Calculated properties

Within r2SCAN, an In atom (neighbours O at 2.09, 2.14, 2.22, 2.22, 2.37 and 2.42 Å; nearest metal Ga at 3.03 Å; 4.07 Å from the defect) at an O vacancy with one H 2.9 Å away (charge 0; as H on metal; the missing O was bonded to 3 In and 1 Ga; the metals nearest to the vacant site are In at 1.8 Å, In at 2.2 Å, Ga at 2.2 Å, In at 3.4 Å and In at 3.6 Å) in am-InGaZnO₄ (remark: a learned potential made the glass; it may ionize in a larger cell; this form is never the stable one in HSE06) is found to have a local s spin magnetization inside the PAW sphere of 0.002 electrons, an atomic p spin population (PAW sphere) of 0.001 electrons and a net spin of d character in the atom's projector augmented-wave sphere of 0.000 electrons.